Simulation summary

Within SevenNet-l3i5 (machine-learned potential), ZrCe3O8 [Pm-3m, #221] is found to have an elastic-constant Debye temperature TD of 472.7 K. ordered Ge0.25Si0.75 [C2/m, #12] was studied in GGA-PBEsol, where its elastic-constant Debye temperature TD equals 519.7 K. Within EAM (force field), L10 NiCu is found to have an elastic-constant Debye temperature TD of 401.5 K. Within PET-OMAD-S (machine-learned potential), ordered CdTe0.75Se0.25 [P-43m, #215] is found to have an elastic-constant Debye temperature TD of 158.1 K. Within PET-OMat-S (machine-learned potential), Sn3Fe8Ti4C [Pm-3m, #221] is found to have an elastic-constant Debye temperature TD of 437.7 K. BaCaZr2O6 [Fm-3m] was studied in MACE-MPA-0+D3(BJ) (machine-learned potential), where its elastic-constant Debye temperature TD equals 557.0 K. Within MACE-MPA-0 (machine-learned potential), IrMo3O8 [P2/m, #10] is found to have an elastic-constant Debye temperature TD of 455.1 K. ordered TiSn0.5Ge0.5O4 [P-1, #2] was studied in rigid-ion Morse (force field), where its elastic-constant Debye temperature TD equals 749.9 K. Within PET-OMAD-S+D3(BJ) (machine-learned potential), ordered GaAs0.8Sb0.2 [Cm, #8] is found to have an elastic-constant Debye temperature TD of 296.8 K. Within SevenNet-l3i5 (machine-learned potential), Al2B2As3Sb [Cm] is found to have an elastic-constant Debye temperature TD of 332.6 K. Within GGA-PBEsol, GaAlSe3 [Cc] is found to have an elastic-constant Debye temperature TD of 248.4 K. Within MACE-MPA-0 (machine-learned potential), Ni2Co3La [Cmmm, #65] is found to have an elastic-constant Debye temperature TD of 322.3 K. Within PET-MAD-S 1.6 (machine-learned potential), ordered Ga0.25Al0.75As [Pm, #6] is found to have an elastic-constant Debye temperature TD of 363.3 K. MgCdZn2S4 [R3m] was studied in GGA-PBEsol, where its elastic-constant Debye temperature TD equals 297.3 K. 2H-SiC [P63mc] was studied in GGA-PBEsol, where its elastic-constant Debye temperature TD equals 1140 K. Experiment gives SiC (3C, F-43m) a Debye temperature of 1200 K. WMo2O9 [Cmmm, #65] was studied in r²SCAN+rVV10, where its elastic-constant Debye temperature TD equals 655.6 K. Within GGA-PBEsol, NiRuHf2 [P4/mmm, #123] is found to have an elastic-constant Debye temperature TD of 300.0 K. Sn6Cu3Au2Pd [R3, #146] was studied in PET-MAD-S 1.6 (machine-learned potential), where its elastic-constant Debye temperature TD equals 200.0 K. Co3Hf2GeSi3 [Amm2, #38] was studied in MACE-MPA-0 (machine-learned potential), where its elastic-constant Debye temperature TD equals 343.9 K. In5P3Sb2 [Imm2] was studied in GGA-PBEsol, where its elastic-constant Debye temperature TD equals 243.4 K. ordered PbSe0.25S0.75 [Pm-3m, #221] was studied in rVV10+SOC, where its elastic-constant Debye temperature TD equals 211.2 K. Within GGA-PBE, Ta2CSe [P-6m2] is found to have an elastic-constant Debye temperature TD of 445.1 K. CoFe2Mn [Imma, #74] was studied in MEAM (force field), where its elastic-constant Debye temperature TD equals 436.9 K. Within GGA-PBE, ordered Mg0.5Zn0.5Se [P63mc, #186] is found to have an elastic-constant Debye temperature TD of 250.8 K.